MgAg4Sb in C2/m
functional: DFT-r2SCAN
CIELAB lightness L*: 87
a*: 1
CIE b*: 2
chroma C*: 2

trigonal divanadium carbide (V2C) in No. 164
functional: DFT-r2SCAN
CIELAB lightness L*: 81
a*: -3
CIE b*: 4
chroma C*: 4

cubic ScRh7 in No. 225
functional: DFT-r2SCAN
CIELAB lightness L*: 91
a*: -1
CIE b*: 7
chroma C*: 7

hexagonal Ca2TaIr3 in No. 194
functional: DFT-r2SCAN
CIELAB lightness L*: 79
a*: 0.00
CIE b*: 8
chroma C*: 8

orthorhombic Ca3Ga4 in No. 71
functional: DFT-r2SCAN
CIELAB lightness L*: 78
a*: -2
CIE b*: 9
chroma C*: 9

rhombohedral Ta3V8Al in No. 160
functional: DFT-r2SCAN
CIELAB lightness L*: 82
a*: -1
CIE b*: 0.00
chroma C*: 1

cubic Laves phase YbFe2 in No. 227
functional: DFT-r2SCAN
CIELAB lightness L*: 81
a*: -4
CIE b*: 4
chroma C*: 5

hexagonal Pd2InSb in No. 187
functional: DFT-r2SCAN
CIELAB lightness L*: 80
a*: -2
CIE b*: -1
chroma C*: 3

tetragonal LaGa2Al2 in No. 129
functional: DFT-r2SCAN
CIELAB lightness L*: 81
a*: 2
CIE b*: -2
chroma C*: 3

tetragonal Ti4TaRh5 in No. 123
functional: DFT-r2SCAN
CIELAB lightness L*: 77
a*: 1
CIE b*: 2
chroma C*: 2

monoclinic Ca2Ru2As2N in No. 12
functional: DFT-r2SCAN
CIELAB lightness L*: 75
a*: -3
CIE b*: 6
chroma C*: 7

tetragonal Ca2Ni3PtAs4 in No. 115
functional: DFT-r2SCAN
CIELAB lightness L*: 75
a*: 8
CIE b*: 14
chroma C*: 16

monoclinic Th3Ir2Ge4 in No. 12
functional: DFT-r2SCAN
CIELAB lightness L*: 74
a*: 1
CIE b*: -1
chroma C*: 1

Pt4GeSi3 in Pm
functional: DFT-r2SCAN
CIELAB lightness L*: 72
a*: 1
CIE b*: -4
chroma C*: 4

Ta6RhAu in Pm-3
functional: DFT-r2SCAN
CIELAB lightness L*: 84
a*: 0.00
CIE b*: -2
chroma C*: 2

hexagonal Ni2PTe2 in No. 194
functional: r2SCAN+rVV10
CIELAB lightness L*: 79
a*: 2
CIE b*: 5
chroma C*: 5

Mg5TiPt6 in Immm
functional: DFT-r2SCAN
CIELAB lightness L*: 83
a*: -1
CIE b*: 4
chroma C*: 4

monoclinic Ba3Ge2Si2 in No. 12
functional: DFT-r2SCAN
CIELAB lightness L*: 67
a*: 1
CIE b*: 4
chroma C*: 4

orthorhombic Sr3Cu9Ga2 in No. 71
functional: DFT-r2SCAN
CIELAB lightness L*: 81
a*: 2
CIE b*: 6
chroma C*: 7

Sr2Ag3Al5 in Ibam
functional: DFT-r2SCAN
CIELAB lightness L*: 81
a*: -1
CIE b*: 13
chroma C*: 13

hexagonal Mg3Ir3Zn2B in No. 189
functional: DFT-r2SCAN
CIELAB lightness L*: 75
a*: 1
CIE b*: 1
chroma C*: 2

monoclinic nickel germanide (NiGe) in No. 12
functional: DFT-r2SCAN
CIELAB lightness L*: 78
a*: -1
CIE b*: 8
chroma C*: 8

Ti3W in Fm-3m
functional: DFT-r2SCAN
CIELAB lightness L*: 73
a*: 1
CIE b*: -1
chroma C*: 1

orthorhombic Sc4PdGa3 in No. 25
functional: DFT-r2SCAN
CIELAB lightness L*: 75
a*: 3
CIE b*: 6
chroma C*: 7

tetragonal Pd12Cu3Sn in No. 123
functional: DFT-r2SCAN
CIELAB lightness L*: 84
a*: 1
CIE b*: 3
chroma C*: 3

YMg15 in P-6m2
functional: DFT-r2SCAN
CIELAB lightness L*: 93
a*: 0.00
CIE b*: 1
chroma C*: 1

Ca3Pd2Cu7 in R-3m
functional: DFT-r2SCAN
CIELAB lightness L*: 79
a*: 3
CIE b*: 4
chroma C*: 5

monoclinic Ta2V2C3 in No. 12
functional: DFT-r2SCAN
CIELAB lightness L*: 77
a*: 0.00
CIE b*: 3
chroma C*: 3

tetragonal Cr2MnNi9 in No. 123
functional: DFT-r2SCAN
CIELAB lightness L*: 84
a*: -5
CIE b*: 1
chroma C*: 5

rhodplumsite (Rh3Pb2S2)
functional: DFT-r2SCAN
CIELAB lightness L*: 72
a*: 4
CIE b*: 0.00
chroma C*: 4

cubic Co2AuS4 in No. 227
functional: DFT-r2SCAN
CIELAB lightness L*: 74
a*: -3
CIE b*: 5
chroma C*: 5

hexagonal Ti4CuGaN2 in No. 187
functional: DFT-r2SCAN
CIELAB lightness L*: 76
a*: -1
CIE b*: -2
chroma C*: 3